compound; symmetry; functional; result
LiAgO; F-43m; MACE-MPA-0 (machine-learned potential); E_mix (ref. Li2O and Ag2O, both Fm-3m) 199.8 meV per atom
ordered Zr0.5Ti0.5Al3; P-6m2; r2SCAN meta-GGA; formation energy from the elements -0.38 eV atom⁻¹